Calculated properties

amorphous In-Ga oxide (In:Ga = 1:5), O atom (of a hydroxyl; neighbours Ga at 1.93 Å (which has 4 O), Ga at 2.03 Å (5 O), In at 2.46 Å (6 O); H at 0.997 Å; 1.0 Å from the defect) at interstitial H (charge +1; as a hydroxyl; nearest metals Ga at 2.5 Å, In at 2.6 Å, Ga at 2.6 Å, Ga at 2.7 Å and In at 2.8 Å), 1 eV broadening, energy scale calibrated to ZnO's measured peak by LAK with a full core hole on r2SCAN geometries (remark: not checked against measurements; a learned potential made the glass) -> peak cross-section of the O K-edge absorption (1st of 2 peaks) 1.07 Mb, peak cross-section of the O K-edge absorption (2nd of 2 peaks) 1.44 Mb
Hf/C co-doped Al0.75Sc0.25N (4.17% Hf on metal sites, 4.17% C on anion sites) constrained to the flat-layered hexagonal geometry, unstressed, disorder represented by a single Al34Sc12Hf2C2N46 quasirandom cell by r2SCAN+rVV10 -> effective coordination number of Al 4.5, mean bond length of Al 1.972 Å, effective coordination number of Sc 4.9, mean bond length of Sc 2.111 Å, effective coordination number of Hf 4.8, mean bond length of Hf 2.097 Å
amorphous In2O3, In atom (neighbours O at 2.11, 2.11, 2.12, 2.18 and 2.19 Å; nearest metal In at 3.24 Å; 2.35 Å from the defect) at an O vacancy (charge +2; the missing O was bonded to 3 In; nearest metals In at 2.2 Å, In at 2.3 Å, In at 2.4 Å, In at 3.1 Å and In at 3.2 Å) by r²SCAN (remark: such values missed their lab check, which had only other elements; a learned potential made the glass) -> quadrupole coupling C_Q of ¹¹⁵In 211 MHz, field-gradient asymmetry η 0.59
amorphous InGaZnO_x (In/Ga/Zn molar ratio 1/3/6), O atom (bonded to 3 In and 1 Zn at 2.03 to 2.34 Å), defect-free quenched configuration #7 by r²SCAN (remark: such values missed their lab check; a learned potential made the glass) -> quadrupole coupling C_Q of ¹⁷O 4.38 MHz, field-gradient asymmetry η 0.59
rutile TiO2 with 2 La for Ti and 1 O vacancy in 16 formula units, lowest arrangement found, stress-free, space group P1, the ideal rutile cell's axes a ≤ b by r2SCAN+rVV10 (remark: not checked against measurements; the rutile cell is partly reconstructed; the rutile cell can't hold a distortion that may lower it; another form of the cell is lower in this method; undoped rutile TiO2 comes out much too soft; includes local shifts around the defects) -> mean polar displacement of Ti along a 0.016 Å, mean polar displacement of Ti along b 0.031 Å, mean polar displacement of Ti along c 0.045 Å
CH3OH(a) → CH3O(a) + H(a) on Ru(10-15) precovered with 0.6 p-cymene/nm², 1.69 nm² cell, cymene: p-cymene by r2SCAN+rVV10//rev-vdW-DF2 (remark: the same calculation in rev-vdW-DF2 missed its lab check on clean surfaces' barriers; the search may have missed a lower arrangement of the layer; the clean surface's cell may differ in width) -> energy of the transition state less that on the clean surface, both relative to the gas 0.26 eV
α-Al2O3 in R-3c, C on O's site next to interstitial Cu, charge 0, spin 1/2, about C1 symmetry, nucleus: Al with 5 O at 1.84 to 2.12 Å, 1 C at 1.93 Å and 1 Cu at 2.21 Å, 2.21 Å from the atom with the most spin by r2SCAN on HSE06 geometries -> quadrupole coupling eQVzz/h of ²⁷Al -16.5 MHz, net spin on the atom (in its Voronoi cell) 0.010 electrons
SnS-type monolayer of Sn2SeTe (Sn and Se above, Sn and Te below), geometry optimization started from a polar phase by LDA (remark: not checked against measurements) -> valence band maximum relative to the vacuum above -4.169 eV, conduction band minimum relative to the vacuum above -3.710 eV
diffusive transport of ruthenium along the Ir(111)/TiN(111) coincidence interface (TiN terminated by Ti), 16:13 heterointerface supercell, azimuthal angle 13.9°, misfit strain of 0.8% and 0.8% accommodated in TiN by r²SCAN (remark: this method missed its lab check; an idealized interface; metastable, as the host can rebuild around the defect) -> activation energy including any defect formation (along [-101]) 4.07 eV, activation energy including any defect formation (along [1-21]) 4.07 eV
B at an Ta site in a-TaC, average over sites by r²SCAN (remark: not checked against measurements; a learned potential made the glass; sites were chosen for an easy hop of the host's atom) -> barrier to hop into a neighbouring Ta vacancy 0.98 eV
Ca-substituted polar orthorhombic Hf0.5Zr0.5O2 with Ca on 6.25% of cation sites and 3.12% of the O sites vacant to compensate it, (001) film with ε_xx = ε_yy = 0% in the film plane, one Hf15Zr15Ca2O62 SQS supercell, homogeneous reversal, former spacer layers carrying the polarization afterwards and former polar layers acting as spacers by LDA (remark: not checked against measurements) -> switching barrier 54.9 meV per formula unit, energy of the reversed state relative to the start, with the dopants left in place 46.9 meV per formula unit, spontaneous polarization (half the charge switched along c) 47.0 μC/cm²
tetragonal rutile SnO2, Mg-on-Sn substitution, total spin moment of 3 μB in the +1 charge state and 2 μB in the 0 charge state by HISS + one-dimensional multiphonon theory with HSE06 coupling (remark: the same atoms are lower as another defect; the spin is unsure; from an extrapolated curve; other routes probably dominate; such values missed their lab check badly, and real capture can be far faster) -> direct multiphonon capture cross-section at 300 K (electron capture at charge +1) 1.4e-21 cm²
the reactant complex of the gas-phase protolysis Mo(OH)2F4 + H2O → Mo(OH)3F3 + HF, singlet by PW6B95-D3(BJ)//ωB97X-D3(BJ) (remark: not checked against measurements) -> enthalpy at 298 K relative to the separated reactants -43.7 kJ/mol
amorphous In-Ga-Zn oxide (In:Ga:Zn = 10:1:1), H atom (neighbours Ga at 1.64 Å (which has 4 O), In at 2.16 Å (5 O); nearest O at 2.61 and 2.66 Å) at an O vacancy holding one H (charge 0; as H on metal; the missing O was bonded to 3 In and 1 Ga; nearest metals Ga at 1.8 Å, In at 2.3 Å, In at 2.5 Å, In at 2.8 Å and In at 3.5 Å) by HSE06 on r2SCAN geometries (remark: a learned potential made the glass; it may ionize in a larger cell; this form is never the stable one in HSE06) -> net s spin on the atom (in its PAW sphere) 0.005 electrons
ordered Mg0.75Cd0.25Te in P-43m, Be-on-Mg substitution, atomically ordered alloy by HSE06 -> only stable charge 0.00 e
reaction of H3PO4(aq) with the low-k SiOCH model cluster Si(OH)2F-CH3 that cleaves the Si–C bond, 3 extra explicit H2O, [etchant] = 1 M, associative pathway by ωB97M-V/SMD//B3LYP-D4 (remark: this method missed its lab check) -> Gibbs energy of the reactant complex relative to the separated reactants (25 °C) 17.7 kJ/mol, Gibbs energy of the first transition state relative to the separated reactants (Si-O forms, 25 °C) 47.6 kJ/mol, Gibbs energy of the intermediate relative to the separated reactants (adduct, 25 °C) 41.6 kJ/mol, Gibbs energy of the second transition state relative to the separated reactants (Si-C breaks and 2 H transfers, 25 °C) 170.1 kJ/mol, Gibbs energy of the product complex relative to the separated reactants (25 °C) -65.4 kJ/mol
amorphous InGaZnO_x (In/Ga/Zn molar ratio 1/1/2), O atom (bonded to 1 Ga and 2 Zn; to 1 In, 1 Ga and 2 Zn without the defect; 2.68 Å from the defect) at an O vacancy holding one H (charge +1; as H on metal; the missing O was bonded to 1 In and 2 Zn; nearest metals Zn at 1.9 Å, Zn at 1.9 Å, In at 2.8 Å, Ga at 3.2 Å and Ga at 3.4 Å) by HSE06 on r2SCAN geometries (remark: such values missed their lab check; a learned potential made the glass) -> quadrupole coupling C_Q of ¹⁷O 3.81 MHz
Hf0.5Zr0.5O2 in the polar orthorhombic (Pca2₁) phase with anion-site N (3.12%) and compensating vacancies on 1.56% of the O sites, film orientation (111), +2% biaxial strain, Hf16Zr16O61N2 simulation cell, one quasi-random structure by HSE06 on r2SCAN+rVV10 geometries (remark: not checked against measurements) -> calculated band gap (counting any defect levels) 4.64 eV
SiClI(ads) on Mo5Si3(110) with Si termination by r2SCAN+rVV10//rev-vdW-DF2 (remark: the same calculation in rev-vdW-DF2 missed its lab check) -> formation energy (against HCl(g), SiH4(g), HI(g) and H2(g)) -2.86 eV
the reactant complex of the gas-phase protolysis WOF4 + PH3 → WO(PH2)F3 + HF, singlet by PBE0-D3(BJ)//ωB97X-D3(BJ) (remark: not checked against measurements) -> enthalpy at 298 K relative to the separated reactants -45.8 kJ/mol
an O vacancy near the interface of Al2O3 on Ga-terminated GaAs(001), 0.1 Å into the amorphous Al2O3 from interface 2, the lower cation-terminated (001) face of GaAs against Al2O3, at a site bonded to 1 Al + 2 Ga by r²SCAN (remark: one site in one model; the same calculation in HSE06 missed its lab check) -> effective correlation energy U (charge 0) 1.61 eV, effective correlation energy U (charge -1) 0.20 eV
transition state of the gas-phase reaction Hf(CH3)2Cp2 + Si(OH)3(Si(OH)3) → Hf(Si(OH)3)(CH3)Cp2 + Si(OH)3(CH3), singlet path, step 1 of 2; second reactant: a molecular model of an oxygen vacancy, which is an Si-Si bond; surface modeled: silica by ωB97X-D3(BJ) (remark: another of the model's groups binds in the highest saddle, which may lie too low) -> Si-C distance (bond that the reaction forms) 3.10 Å, Si-C Mayer bond order (bond that the reaction forms) 0.04
amorphous SiO2 with 1.4 free OH per nm², top Si atom (originally bonded to 4 O) carrying 3 SCH3 (the surface has 3 H on its O atoms), 1.45 nm² cell by r2SCAN+rVV10 (remark: a state is an ion pair, not a neutral adsorbed molecule; a state may be metastable; one patch of a glass that a learned potential made; the site is in a strained three-membered ring; the surface is metastable, as it has a lower form) -> Bader charge of the Si atom 2.89 e, total Bader charge of the ligands -1.94 e, outward displacement of the Si atom 2.10 Å, number of the Si atom's remaining bonds to the surface 0
initially adsorbate-free Mo(110) slab with S added at an areal density of 1.2 nm⁻², recoil ejection of Mo from the surface, 0 K, 0.84 nm² cell, one trajectory: Mo kicked outward along the normal with 7.748 eV, 10 Mo-Mo and 1 Mo-S bonds to the surface, 1.66 Å below the topmost atom by r2SCAN molecular dynamics -> gain in potential energy (at 14.56 fs) 0.92 eV, gain in potential energy (at 27.2 fs) 2.09 eV, gain in potential energy (at 44.22 fs) 3.17 eV, gain in potential energy (at 63.65 fs) 4.17 eV, gain in potential energy (at 82.48 fs) 5.10 eV, gain in potential energy (at 112.13 fs) 6.22 eV
amorphous In-Zn oxide (In:Zn = 1:5), O atom (bonded to 4 Zn; 3.05 Å from the defect) at interstitial H (charge -1; as a hydroxyl; nearest metals Zn at 2.5 Å, Zn at 2.6 Å, Zn at 2.6 Å, Zn at 2.7 Å and In at 2.7 Å) by r²SCAN (remark: such values missed their lab check; a learned potential made the glass; it may ionize in a larger cell; metals trap two of the electrons, and in HSE06 such forms are almost never as stable as charge +1; includes a lasting rearrangement of the glass) -> quadrupole coupling C_Q of ¹⁷O 1.40 MHz, field-gradient asymmetry η 0.56
Gd-substituted polar orthorhombic HfO2 with Gd on 6.25% of cation sites and 1.56% of the O sites vacant to compensate it, Hf30Gd2O63 SQS supercell, one configuration, matched to the polar phase's (111) plane at +2% biaxial strain, own lowest-energy orientation by r2SCAN+rVV10 -> mean Bader charge of Gd 2.20 e, mean Bader charge of Hf 2.73 e, mean Bader charge of O -1.37 e
a-GaZnO (Ga:Zn = 2:1), Ga atom (with a share of the trapped electrons; neighbours O at 1.83, 1.97 and 2.00 Å; nearest metal Ga at 2.46 Å; 2.41 Å from the defect) at interstitial H (charge -1; as a hydroxyl; nearest metals Zn at 2.4 Å, Ga at 2.4 Å, Ga at 2.4 Å, Zn at 2.5 Å and Ga at 2.6 Å) by LAK ΔSCF on r2SCAN geometries (remark: not checked against measurements; a learned potential made the glass; metals trap two of the electrons; includes a lasting rearrangement of the glass; without the cell's charged background, about 0.2 eV higher per unit of positive charge) -> core-level Ga 2p binding-energy shift (relative to its element's mean in the defect-free film) -0.38 eV
zinc-blende AlAs in F-43m, Br hopping between interstitial positions, path: the lowest for long-range travel, charge +1 by GGA-PBEsol (remark: not checked against measurements) -> migration barrier 1.29 eV, migration volume (positive if pressure raises the barrier) 4.8 Å³, slope of the migration barrier with tensile biaxial strain in the (001) plane (minimum over orientations) -63 meV/%, slope of the migration barrier with tensile biaxial strain in the (001) plane (maximum over orientations) 61 meV/%, slope of the migration barrier with tensile strain under uniaxial stress along [110] (minimum over orientations) -36 meV/%, slope of the migration barrier with tensile strain under uniaxial stress along [110] (maximum over orientations) 30 meV/%
isolated Mn adatom on Cu(110) under 3% biaxial compressive strain by transition-state theory on RPBE with r2SCAN+rVV10's prefactor (remark: not checked against measurements; only a scale, as the barrier is under 3 kT) -> rate per path of hopping in the easiest direction (400 °C) 1.7e+11 s⁻¹
amorphous In-Ga oxide (In:Ga = 1:2), Ga atom (bonded to 5 O; 3.35 Å from the defect) at an O vacancy (charge +2; the missing O was bonded to 1 In and 2 Ga; nearest metals Ga at 2.1 Å, Ga at 2.2 Å, In at 2.9 Å, In at 3.3 Å and Ga at 3.4 Å) by HSE06 on r2SCAN geometries (remark: such values missed their lab check; a learned potential made the glass) -> quadrupole coupling C_Q of ⁷¹Ga -30.1 MHz
oxygen vacancy (V_O) in the vicinity of the β-Ga2O3(010)/amorphous SiO2 interface, site 0.9 Å inside β-Ga2O3, measured from interface 1, coordinated by 3 Ga by HSE06 (remark: one site in one model; a metastable level; this method missed its lab check) -> transition level above valence band of amorphous SiO2 (+1/0) 3.13 eV, transition level below conduction band of amorphous SiO2 (+1/0) 4.34 eV
amorphous HfO2 surface carrying 6.7 × 10¹⁴ OH/cm², band of the antisymmetric Hf-O stretch of OH bonded to two Hf (mixed with the Hf-O stretch of O bonded to two Hf; the lower in wavenumber of 2 such; 2 modes per cell) at the reacting site after the step O-HfCl3* + H2O → O-HfCl2(OH)* + HCl (earlier: HfCl4 binds at O-H and loses Cl as HCl), A_cell = 1.2 nm² by rev-vdW-DF2 (remark: one small patch, and a learned potential made the glass; the product may have lower forms) -> mean length of the stretching bonds 2.165 Å